DFT results

LAK on r2SCAN geometries run on indium zinc oxide (amorphous, 1 In per 2 Zn), O atom (bonded to 2 In and 2 Zn; 3.43 Å from the defect) at an O vacancy holding one H (charge +1; as H on metal; the missing O was bonded to 5 Zn; nearest metals Zn at 1.9 Å, Zn at 2.0 Å, Zn at 2.1 Å, Zn at 2.4 Å and Zn at 2.5 Å) (remark: such values missed their lab check; a learned potential made the glass) finished: ¹⁷O quadrupole coupling C_Q (eQV_zz/h) = -2.12 MHz
LAK on r2SCAN geometries run on gallium zinc oxide (amorphous, 5 Ga per 1 Zn), O atom (bonded to 3 Ga; to 4 Ga without the defect; 2.88 Å from the defect) at an O vacancy with one H 3.9 Å away (charge -1; as H on metal; the missing O was bonded to 2 Ga and 2 Zn; the metals nearest to the vacant site are Ga at 1.4 Å, Ga at 1.7 Å, Ga at 2.1 Å, Ga at 3.0 Å and Ga at 3.6 Å) (remark: such values missed their lab check; a learned potential made the glass; metals trap two of the electrons) finished: ¹⁷O quadrupole coupling C_Q (eQV_zz/h) = 4.38 MHz
LAK on r2SCAN geometries run on amorphous In-Zn oxide (In:Zn = 1:5), O atom (bonded to 4 Zn; 2.82 Å from the defect) at interstitial H (charge -1; as H on metal; nearest metals Zn at 1.7 Å, Zn at 1.7 Å, Zn at 2.6 Å, In at 2.6 Å and In at 3.3 Å) (remark: such values missed their lab check; a learned potential made the glass; usually not the lowest form at this charge) finished: ¹⁷O quadrupole coupling C_Q (eQV_zz/h) = -1.58 MHz
HSE06 on r2SCAN geometries run on gallium zinc oxide (amorphous, 2 Ga per 1 Zn), O atom (bonded to 2 Ga and 1 Zn at 1.83 to 2.00 Å), defect-free, melt-quenched sample 4 (remark: such values missed their lab check; a learned potential made the glass) finished: ¹⁷O quadrupole coupling C_Q (eQV_zz/h) = 5.74 MHz
DFT-r2SCAN run on amorphous Ga-Zn oxide (Ga:Zn = 1:1), O atom (bonded to 1 Ga and 3 Zn; 2.93 Å from the defect) at an O vacancy holding one H (charge +1; as H on metal; the missing O was bonded to 1 Ga and 3 Zn; nearest metals Ga at 1.9 Å, Zn at 2.1 Å, Zn at 2.7 Å, Ga at 2.8 Å and Zn at 3.1 Å) (remark: such values missed their lab check; a learned potential made the glass) finished: ¹⁷O quadrupole coupling C_Q (eQV_zz/h) = 3.45 MHz, quadrupolar asymmetry parameter ηQ = 0.64
DFT-r2SCAN run on amorphous In-Ga-Zn oxide (In:Ga:Zn = 2:1:3), O atom (bonded to 3 In and 1 Ga at 1.88 to 2.37 Å), defect-free, quenched sample 4 (remark: such values missed their lab check; a learned potential made the glass; the sign means little, as η is near 1) finished: ¹⁷O quadrupole coupling C_Q (eQV_zz/h) = 2.11 MHz, quadrupolar asymmetry parameter ηQ = 0.94
LAK on r2SCAN geometries run on indium zinc oxide (amorphous, 2 In per 1 Zn), O atom (bonded to 2 In and 2 Zn; 3.97 Å from the defect) at interstitial H (charge +1; as a hydroxyl; nearest metals Zn at 2.4 Å, In at 2.5 Å, In at 2.6 Å, In at 2.7 Å and Zn at 2.8 Å) (remark: such values missed their lab check; a learned potential made the glass) finished: ¹⁷O quadrupole coupling C_Q (eQV_zz/h) = 2.28 MHz
LAK on r2SCAN geometries run on amorphous In-Zn oxide (In:Zn = 1:3), O atom (bonded to 4 Zn; 3.68 Å from the defect) at interstitial H (charge +1; as a hydroxyl; nearest metals Zn at 2.4 Å, In at 2.5 Å, Zn at 2.5 Å, In at 2.6 Å and Zn at 3.0 Å) (remark: such values missed their lab check; a learned potential made the glass; the sign means little, as η is near 1) finished: ¹⁷O quadrupole coupling C_Q (eQV_zz/h) = -1.05 MHz
LAK on r2SCAN geometries run on non-crystalline In–Ga–Zn oxide with [In]:[Ga]:[Zn] = 5:1:6, O atom (bonded to 1 In and 3 Zn; to 1 In and 2 Zn without the defect; 2.71 Å from the defect) at interstitial H (charge -1; as a hydroxyl; nearest metals Zn at 2.3 Å, Zn at 2.4 Å, Zn at 2.5 Å, In at 2.5 Å and Zn at 2.8 Å) (remark: such values missed their lab check; a learned potential made the glass; it may ionize in a larger cell; metals trap two of the electrons, and in HSE06 such forms are almost never as stable as charge +1) finished: ¹⁷O quadrupole coupling C_Q (eQV_zz/h) = -2.43 MHz
DFT-r2SCAN run on indium gallium oxide (amorphous, 1 In per 5 Ga), O atom (bonded to 3 Ga at 1.86 to 2.18 Å), defect-free, melt-quenched sample 3 (remark: such values missed their lab check; a learned potential made the glass) finished: ¹⁷O quadrupole coupling C_Q (eQV_zz/h) = 5.68 MHz, quadrupolar asymmetry parameter ηQ = 0.63
DFT-r2SCAN run on amorphous In-Ga-Zn oxide (In:Ga:Zn = 5:1:3), O atom (bonded to 2 In and 2 Zn; 3.69 Å from the defect) at interstitial H (charge -1; as a hydroxyl; nearest metals Ga at 2.3 Å, Zn at 2.4 Å, In at 2.7 Å, Zn at 2.8 Å and In at 2.9 Å) (remark: such values missed their lab check; a learned potential made the glass; it may ionize in a larger cell; metals trap two of the electrons, and in HSE06 such forms are almost never as stable as charge +1; includes a lasting rearrangement of the glass) finished: ¹⁷O quadrupole coupling C_Q (eQV_zz/h) = 2.42 MHz, quadrupolar asymmetry parameter ηQ = 0.80
HSE06 on r2SCAN geometries run on non-crystalline In–Ga–Zn oxide with [In]:[Ga]:[Zn] = 3:1:1, O atom (bonded to 2 In and 2 Zn at 1.91 to 2.34 Å), defect-free, melt-quenched sample 6 (remark: such values missed their lab check; a learned potential made the glass) finished: ¹⁷O quadrupole coupling C_Q (eQV_zz/h) = 3.72 MHz
HSE06 on r2SCAN geometries run on amorphous In-Ga-Zn oxide (In:Ga:Zn = 3:2:1), O atom (bonded to 2 In and 2 Ga; 3.50 Å from the defect) at interstitial H (charge -1; as H on metal; nearest metals In at 1.8 Å, In at 1.9 Å, Zn at 3.0 Å, In at 3.2 Å and Ga at 3.2 Å) (remark: such values missed their lab check; a learned potential made the glass; usually not the lowest form at this charge; includes a lasting rearrangement of the glass) finished: ¹⁷O quadrupole coupling C_Q (eQV_zz/h) = 5.08 MHz
DFT-r2SCAN run on gallium zinc oxide (amorphous, 1 Ga per 5 Zn), O atom (bonded to 4 Zn; 2.82 Å from the defect) at an O vacancy (charge +2; the missing O was bonded to 4 Zn; nearest metals Zn at 1.6 Å, Zn at 1.9 Å, Zn at 2.2 Å, Zn at 2.5 Å and Zn at 3.1 Å) (remark: such values missed their lab check; a learned potential made the glass; includes a lasting rearrangement of the glass) finished: ¹⁷O quadrupole coupling C_Q (eQV_zz/h) = 3.40 MHz, quadrupolar asymmetry parameter ηQ = 0.77
DFT-r2SCAN run on amorphous In-Ga-Zn oxide (In:Ga:Zn = 2:3:1), O atom (bonded to 1 In, 2 Ga and 1 Zn at 1.87 to 2.32 Å), defect-free, quenched sample 3 (remark: such values missed their lab check; a learned potential made the glass) finished: ¹⁷O quadrupole coupling C_Q (eQV_zz/h) = 2.62 MHz, quadrupolar asymmetry parameter ηQ = 0.61
HSE06 on r2SCAN geometries run on amorphous In-Ga-Zn oxide (In:Ga:Zn = 1:2:1), O atom (bonded to 1 In and 2 Zn; 2.71 Å from the defect) at interstitial H (charge -1; as a hydroxyl; nearest metals Ga at 2.5 Å, In at 2.7 Å, In at 3.0 Å, Ga at 3.1 Å and Zn at 3.1 Å) (remark: such values missed their lab check; a learned potential made the glass; it may ionize in a larger cell; metals trap two of the electrons, and in HSE06 such forms are almost never as stable as charge +1) finished: ¹⁷O quadrupole coupling C_Q (eQV_zz/h) = 5.58 MHz
DFT-r2SCAN run on indium zinc oxide (amorphous, 5 In per 1 Zn), O atom (bonded to 4 In at 2.09 to 2.42 Å), defect-free, melt-quenched sample 4 (remark: such values missed their lab check; a learned potential made the glass; the sign means little, as η is near 1) finished: ¹⁷O quadrupole coupling C_Q (eQV_zz/h) = 2.82 MHz, quadrupolar asymmetry parameter ηQ = 0.97
HSE06 on r2SCAN geometries run on indium zinc oxide (amorphous, 1 In per 1 Zn), O atom (bonded to 1 In and 3 Zn; 2.69 Å from the defect) at an O vacancy with one H 2.0 Å away (charge -1; as H on metal; the missing O was bonded to 3 In and 1 Zn; the metals nearest to the vacant site are Zn at 1.5 Å, In at 2.0 Å, In at 2.3 Å, In at 2.8 Å and In at 3.0 Å) (remark: such values missed their lab check; a learned potential made the glass; it may ionize in a larger cell; metals trap two of the electrons, and in HSE06 such forms are almost never as stable as charge +1) finished: ¹⁷O quadrupole coupling C_Q (eQV_zz/h) = -0.92 MHz
LAK on r2SCAN geometries run on amorphous In-Ga-Zn oxide (In:Ga:Zn = 1:4:1), O atom (bonded to 4 Ga; to 3 Ga without the defect; 3.81 Å from the defect) at an O vacancy holding one H (charge -1; as H on metal; the missing O was bonded to 1 In, 1 Ga and 2 Zn; nearest metals Zn at 1.9 Å, Zn at 2.0 Å, Ga at 2.2 Å, In at 2.2 Å and Ga at 3.4 Å) (remark: such values missed their lab check; a learned potential made the glass; metals trap two of the electrons, and in HSE06 such forms are almost never as stable as charge +1; includes a lasting rearrangement of the glass) finished: ¹⁷O quadrupole coupling C_Q (eQV_zz/h) = -4.59 MHz
DFT-r2SCAN run on non-crystalline In–Ga–Zn oxide with [In]:[Ga]:[Zn] = 1:1:2, O atom (bonded to 2 In and 2 Zn at 1.95 to 2.25 Å), defect-free, melt-quenched sample 8 (remark: such values missed their lab check; a learned potential made the glass) finished: ¹⁷O quadrupole coupling C_Q (eQV_zz/h) = 2.21 MHz, quadrupolar asymmetry parameter ηQ = 0.71
DFT-r2SCAN run on non-crystalline In–Ga–Zn oxide with [In]:[Ga]:[Zn] = 1:3:2, O atom (bonded to 2 Ga and 1 Zn; 4.00 Å from the defect) at interstitial H (charge +1; as a hydroxyl; nearest metals Ga at 2.3 Å, Ga at 2.4 Å, Zn at 2.5 Å, Zn at 2.9 Å and Ga at 3.1 Å) (remark: such values missed their lab check; a learned potential made the glass; includes a lasting rearrangement of the glass) finished: ¹⁷O quadrupole coupling C_Q (eQV_zz/h) = 5.50 MHz, quadrupolar asymmetry parameter ηQ = 0.26
DFT-r2SCAN run on amorphous In-Ga oxide (In:Ga = 2:1), O atom (bonded to 3 In and 1 Ga at 1.96 to 2.29 Å), defect-free, quenched sample 3 (remark: such values missed their lab check; a learned potential made the glass) finished: ¹⁷O quadrupole coupling C_Q (eQV_zz/h) = -2.50 MHz, quadrupolar asymmetry parameter ηQ = 0.51
LAK on r2SCAN geometries run on non-crystalline In–Ga–Zn oxide with [In]:[Ga]:[Zn] = 1:1:4, O atom (bonded to 2 Ga and 2 Zn; 2.59 Å from the defect) at interstitial H (charge -1; as a hydroxyl; nearest metals Ga at 2.4 Å, Ga at 2.6 Å, Ga at 2.6 Å, Zn at 2.7 Å and Zn at 2.8 Å) (remark: such values missed their lab check; a learned potential made the glass; it may ionize in a larger cell; metals trap two of the electrons, and in HSE06 such forms are almost never as stable as charge +1; includes a lasting rearrangement of the glass) finished: ¹⁷O quadrupole coupling C_Q (eQV_zz/h) = 4.15 MHz
LAK on r2SCAN geometries run on indium gallium oxide (amorphous, 1 In per 1 Ga), O atom (bonded to 2 In and 2 Ga; 3.45 Å from the defect) at interstitial H (charge -1; as a hydroxyl; nearest metals In at 2.5 Å, In at 2.5 Å, In at 2.6 Å, In at 2.8 Å and Ga at 3.0 Å) (remark: such values missed their lab check; a learned potential made the glass; metals trap two of the electrons, and in HSE06 such forms are almost never as stable as charge +1; includes a lasting rearrangement of the glass) finished: ¹⁷O quadrupole coupling C_Q (eQV_zz/h) = 1.57 MHz